At the SevenNet-0 (machine-learned potential) level, CsClF [I4/mmm] shows a Hill shear modulus of 4.01 GPa, a Young's modulus (Voigt–Reuss–Hill average) of 11.01 GPa, a stiffness matrix element C11 of 20.08 GPa, a stiffness matrix element C12 of 10.27 GPa, a stiffness matrix element C13 of 9.29 GPa and a stiffness matrix element C33 of 32.26 GPa.